DFT results

Formula	Space group	Method	Calculated excess of the least direct gap over the band gap in TASK [eV]
Ta2O5	Pmmn	TASK	0.61
Au2BaO4	I4_1/a	TASK	0.05